Relaxed structures from a DFT study of F on C's site in C (Fd-3m)

They can include metastable forms, forms that only their symmetry keeps from distorting, and reference structures, such as a clean host or a free molecule. Many lattices were held, and may come from another functional. Learned potentials proposed many of the starting structures, and made any amorphous part.

A supercell with the defect (95 C and 1 F atoms, charge -1, net moment 2 μB), relaxed in r2SCAN:
96
Lattice="-7.1196 3.5598 3.5598 -7.1196 -5.3397 1.7799 0 1.7799 8.8994" pbc="T T T"
C -4.006 -2.228 1.338
C -2.231 -0.446 1.342
C -6.677 -4.894 2.227
C -4.9 -3.12 2.223
C -3.125 -1.345 2.232
C -1.344 0.438 2.228
C -4.887 0.454 2.213
C -7.568 -4.005 3.115
C -5.802 -2.222 3.097
C -4.024 -0.452 3.11
C -7.551 -0.442 3.125
C -5.776 1.336 3.116
C -2.226 1.328 3.116
C -5.057 -1.219 3.848
C -10.239 -3.123 3.997
C -6.681 -3.119 4.001
C -8.455 -1.336 4.003
C -3.119 0.439 4.017
C -6.676 0.459 4.013
C -8.456 2.234 4.017
C -4.894 2.222 4.004
C -11.12 -2.24 4.879
C -7.562 -2.228 4.891
C -9.341 -0.45 4.888
C -5.784 -0.448 4.879
C -2.176 -0.398 4.925
C -7.56 1.34 4.89
C -3.999 1.335 4.898
C -5.784 3.112 4.896
F -3.733 -1.937 5.178
C -8.454 -3.117 5.784
C -10.245 -1.363 5.759
C -6.668 -1.34 5.779
C -8.441 0.448 5.769
C -4.882 0.441 5.785
C -1.301 0.481 5.794
C -6.679 2.219 5.785
C -3.114 2.228 5.787
C -2.961 -1.175 5.943
C -7.549 -3.993 6.676
C -9.34 -2.231 6.669
C -5.783 -2.24 6.67
C -11.119 -0.468 6.652
C -7.555 -0.451 6.668
C -3.97 -0.391 6.727
C -9.354 1.304 6.667
C -5.78 1.33 6.672
C -2.213 1.355 6.687
C -7.583 3.095 6.679
C -10.125 0.28 7.401
C -6.674 -3.105 7.578
C -8.439 -1.352 7.569
C -12.02 -1.338 7.56
C -4.881 -1.334 7.56
C -6.674 0.441 7.561
C -3.107 0.483 7.602
C -8.472 2.212 7.574
C -4.896 2.225 7.565
C -6.701 3.978 7.556
C -9.352 -0.453 8.426
C -5.779 -0.447 8.449
C -11.126 -2.222 8.451
C -7.559 -2.23 8.459
C -12.922 -0.464 8.457
C -7.567 1.333 8.452
C -0.443 1.34 8.459
C -4.001 1.352 8.471
C -5.786 3.11 8.452
C -10.244 -1.327 9.336
C -6.678 -1.334 9.34
C -4.896 0.445 9.345
C -8.47 0.454 9.332
C -6.674 2.224 9.343
C -8.455 -3.103 9.355
C -3.12 2.232 9.353
C -12.176 0.287 9.457
C -9.35 -2.218 10.234
C -5.783 -2.223 10.233
C -11.145 -0.449 10.226
C -7.582 -0.441 10.215
C -5.786 1.333 10.229
C -7.543 3.126 10.244
C -4.004 3.114 10.232
C -9.296 1.366 10.28
C -12.006 -1.347 11.134
C -8.463 -1.333 11.119
C -6.701 0.437 11.1
C -10.239 0.458 11.118
C -6.665 4.011 11.131
C -8.423 2.235 11.159
C -12.895 -0.443 12.015
C -9.346 -0.443 12.007
C -11.119 1.339 12.013
C -9.333 3.128 12.034
C -12.013 0.443 12.902
C -10.234 2.226 12.908

A supercell with the defect (95 C and 1 F atoms, charge -1, net moment 2 μB), relaxed in HSE06:
96
Lattice="-7.1196 3.5598 3.5598 -7.1196 -5.3397 1.7799 0 1.7799 8.8994" pbc="T T T"
C -4.007 -2.228 1.337
C -2.231 -0.445 1.341
C -6.677 -4.894 2.227
C -4.9 -3.12 2.222
C -3.124 -1.345 2.232
C -1.344 0.438 2.228
C -4.887 0.454 2.213
C -7.569 -4.005 3.114
C -5.804 -2.223 3.094
C -4.023 -0.451 3.109
C -7.551 -0.442 3.126
C -5.776 1.336 3.115
C -2.226 1.329 3.116
C -5.057 -1.22 3.847
C -10.238 -3.123 3.997
C -6.681 -3.12 4.001
C -8.455 -1.336 4.003
C -3.118 0.439 4.017
C -6.676 0.458 4.013
C -8.455 2.234 4.017
C -4.894 2.222 4.004
C -11.12 -2.24 4.879
C -7.562 -2.228 4.891
C -9.342 -0.45 4.889
C -5.786 -0.447 4.88
C -2.175 -0.396 4.925
C -7.56 1.34 4.89
C -4 1.335 4.898
C -5.784 3.112 4.895
F -3.727 -1.931 5.185
C -8.454 -3.117 5.784
C -10.244 -1.363 5.758
C -6.668 -1.34 5.779
C -8.441 0.448 5.769
C -4.882 0.441 5.785
C -1.301 0.481 5.795
C -6.679 2.219 5.785
C -3.114 2.228 5.787
C -2.962 -1.176 5.942
C -11.121 -0.471 6.65
C -7.549 -3.993 6.676
C -9.341 -2.231 6.67
C -5.785 -2.239 6.671
C -7.556 -0.451 6.668
C -3.97 -0.39 6.728
C -9.353 1.305 6.666
C -5.78 1.331 6.672
C -2.213 1.355 6.687
C -7.584 3.095 6.679
C -10.126 0.28 7.401
C -6.673 -3.105 7.578
C -8.44 -1.352 7.569
C -12.021 -1.339 7.56
C -4.881 -1.334 7.56
C -6.674 0.441 7.561
C -3.106 0.483 7.603
C -8.471 2.212 7.574
C -4.896 2.225 7.565
C -6.701 3.978 7.556
C -9.351 -0.454 8.427
C -5.78 -0.447 8.449
C -11.126 -2.222 8.451
C -7.559 -2.23 8.459
C -12.924 -0.467 8.456
C -7.567 1.333 8.452
C -0.443 1.34 8.459
C -4.001 1.352 8.471
C -5.786 3.11 8.452
C -10.243 -1.328 9.336
C -6.678 -1.334 9.34
C -4.896 0.445 9.345
C -8.47 0.454 9.332
C -6.674 2.224 9.343
C -8.455 -3.104 9.354
C -3.12 2.232 9.353
C -12.176 0.287 9.456
C -9.35 -2.218 10.234
C -5.784 -2.224 10.232
C -11.144 -0.45 10.228
C -7.582 -0.441 10.215
C -5.786 1.333 10.229
C -7.543 3.126 10.244
C -4.005 3.114 10.233
C -9.295 1.366 10.281
C -12.006 -1.347 11.134
C -8.463 -1.333 11.119
C -6.701 0.437 11.099
C -10.239 0.458 11.118
C -6.665 4.011 11.131
C -8.422 2.235 11.159
C -12.895 -0.444 12.015
C -9.346 -0.443 12.007
C -11.119 1.339 12.013
C -9.333 3.128 12.033
C -12.013 0.443 12.901
C -10.234 2.226 12.908

A supercell with the defect (95 C and 1 F atoms, charge -1, net moment 2 μB), relaxed in PBEsol:
96
Lattice="-7.1196 3.5598 3.5598 -7.1196 -5.3397 1.7799 0 1.7799 8.8994" pbc="T T T"
C -4.006 -2.228 1.338
C -2.231 -0.445 1.341
C -6.677 -4.893 2.227
C -4.9 -3.119 2.223
C -3.124 -1.344 2.232
C -1.344 0.439 2.228
C -4.888 0.454 2.214
C -7.569 -4.005 3.115
C -5.802 -2.222 3.097
C -4.023 -0.452 3.111
C -7.551 -0.442 3.126
C -5.776 1.336 3.116
C -2.226 1.329 3.116
C -5.056 -1.218 3.85
C -10.238 -3.123 3.997
C -6.681 -3.119 4.001
C -8.455 -1.336 4.003
C -3.119 0.439 4.017
C -6.676 0.459 4.013
C -8.456 2.235 4.017
C -4.894 2.222 4.004
C -11.12 -2.24 4.879
C -7.561 -2.228 4.892
C -9.341 -0.45 4.889
C -5.785 -0.447 4.88
C -2.177 -0.399 4.922
C -7.56 1.341 4.89
C -3.999 1.335 4.898
C -5.784 3.113 4.896
F -3.734 -1.953 5.169
C -8.454 -3.117 5.784
C -10.244 -1.362 5.759
C -6.668 -1.339 5.78
C -8.441 0.448 5.769
C -4.883 0.441 5.785
C -1.302 0.481 5.795
C -6.679 2.22 5.785
C -3.114 2.228 5.787
C -2.962 -1.177 5.942
C -7.549 -3.993 6.676
C -9.341 -2.231 6.67
C -5.784 -2.238 6.671
C -11.121 -0.468 6.652
C -7.555 -0.451 6.669
C -3.973 -0.393 6.725
C -9.352 1.307 6.666
C -5.78 1.331 6.672
C -2.213 1.354 6.686
C -7.583 3.095 6.678
C -10.12 0.278 7.399
C -6.674 -3.105 7.579
C -8.439 -1.352 7.569
C -12.02 -1.338 7.56
C -4.882 -1.333 7.56
C -6.674 0.441 7.561
C -3.106 0.482 7.601
C -8.472 2.212 7.574
C -4.896 2.226 7.565
C -6.7 3.979 7.556
C -9.35 -0.454 8.428
C -5.78 -0.446 8.45
C -11.126 -2.221 8.451
C -7.559 -2.23 8.46
C -12.922 -0.463 8.456
C -7.567 1.333 8.452
C -0.443 1.34 8.459
C -4.002 1.352 8.47
C -5.786 3.111 8.452
C -10.243 -1.327 9.336
C -6.678 -1.334 9.341
C -4.896 0.445 9.346
C -8.47 0.454 9.333
C -6.674 2.224 9.344
C -8.456 -3.104 9.355
C -3.12 2.233 9.353
C -12.177 0.288 9.46
C -9.35 -2.218 10.235
C -5.783 -2.223 10.233
C -11.144 -0.448 10.228
C -7.582 -0.441 10.216
C -5.786 1.333 10.23
C -7.543 3.126 10.244
C -4.005 3.114 10.232
C -9.296 1.364 10.28
C -12.006 -1.346 11.134
C -8.463 -1.333 11.119
C -6.7 0.437 11.1
C -10.239 0.457 11.118
C -6.665 4.012 11.131
C -8.423 2.235 11.159
C -12.895 -0.443 12.015
C -9.346 -0.443 12.008
C -11.119 1.339 12.013
C -9.334 3.127 12.033
C -12.013 0.444 12.902
C -10.234 2.227 12.908

A supercell with the defect (95 C and 1 F atoms, charge -1, net moment 2 μB), relaxed in RPBE:
96
Lattice="-7.1196 3.5598 3.5598 -7.1196 -5.3397 1.7799 0 1.7799 8.8994" pbc="T T T"
C -4.006 -2.228 1.338
C -2.231 -0.445 1.341
C -6.677 -4.893 2.227
C -4.9 -3.119 2.223
C -3.124 -1.344 2.232
C -1.344 0.439 2.228
C -4.888 0.454 2.214
C -7.568 -4.005 3.115
C -5.801 -2.222 3.097
C -4.023 -0.451 3.11
C -7.551 -0.442 3.126
C -5.776 1.336 3.116
C -2.226 1.329 3.116
C -5.057 -1.218 3.849
C -10.238 -3.122 3.997
C -6.68 -3.119 4.001
C -8.455 -1.336 4.003
C -3.119 0.439 4.016
C -6.676 0.459 4.013
C -8.456 2.235 4.017
C -4.894 2.222 4.004
C -11.12 -2.24 4.879
C -7.561 -2.228 4.892
C -9.341 -0.45 4.889
C -5.785 -0.447 4.88
C -2.177 -0.398 4.922
C -7.56 1.341 4.89
C -4 1.335 4.898
C -5.784 3.113 4.896
F -3.737 -1.953 5.167
C -8.454 -3.117 5.784
C -10.244 -1.362 5.759
C -6.668 -1.339 5.78
C -8.441 0.448 5.769
C -4.883 0.441 5.785
C -1.302 0.481 5.794
C -6.679 2.22 5.785
C -3.114 2.228 5.787
C -2.961 -1.176 5.942
C -7.549 -3.993 6.676
C -9.34 -2.231 6.67
C -5.784 -2.238 6.671
C -11.121 -0.468 6.652
C -7.555 -0.451 6.668
C -3.973 -0.393 6.725
C -9.352 1.306 6.666
C -5.78 1.331 6.672
C -2.213 1.354 6.686
C -7.583 3.095 6.678
C -10.12 0.278 7.399
C -6.674 -3.105 7.579
C -8.439 -1.352 7.569
C -12.02 -1.338 7.561
C -4.883 -1.334 7.56
C -6.674 0.441 7.561
C -3.107 0.482 7.601
C -8.472 2.212 7.573
C -4.896 2.226 7.565
C -6.7 3.979 7.556
C -9.35 -0.454 8.428
C -5.78 -0.447 8.45
C -11.126 -2.221 8.451
C -7.559 -2.23 8.46
C -12.922 -0.463 8.456
C -7.567 1.333 8.452
C -0.443 1.34 8.459
C -4.002 1.352 8.47
C -5.786 3.11 8.452
C -10.243 -1.327 9.336
C -6.678 -1.334 9.341
C -4.896 0.445 9.346
C -8.47 0.453 9.333
C -6.674 2.224 9.344
C -8.456 -3.104 9.355
C -3.12 2.233 9.353
C -12.177 0.288 9.46
C -9.35 -2.218 10.235
C -5.783 -2.223 10.233
C -11.144 -0.449 10.228
C -7.581 -0.441 10.216
C -5.786 1.333 10.23
C -7.543 3.126 10.244
C -4.005 3.114 10.233
C -9.296 1.363 10.28
C -12.006 -1.346 11.134
C -8.463 -1.333 11.119
C -6.7 0.437 11.1
C -10.239 0.457 11.119
C -6.665 4.012 11.131
C -8.423 2.235 11.159
C -12.895 -0.443 12.015
C -9.346 -0.443 12.008
C -11.119 1.339 12.013
C -9.334 3.127 12.033
C -12.013 0.444 12.902
C -10.234 2.227 12.908
